Task: estimate the r2SCAN with semicore states result for a Zn atom (bonded to 4 O at 1.87 to 2.10 Å) in amorphous InGaZnO4 with a low mass density of 4.75 g cm⁻³ (quenched sample no. 2, free of defects) (remark: such values missed their lab check; a learned potential made the glass).
Answer: quadrupole coupling C_Q of ⁶⁷Zn 18.6 MHz